First-principles data

VTi3O8 (No. 115) by PBE -> unit-cell parameter a 3.787 Å, unit-cell parameter c 9.631 Å, ρ_calc 3.877 g/cm^3, mean NN distance 1.938 Å, smallest first-neighbour distance of oxygen 1.926 Å, largest O–ligand distance in the first coordination shell 2.026 Å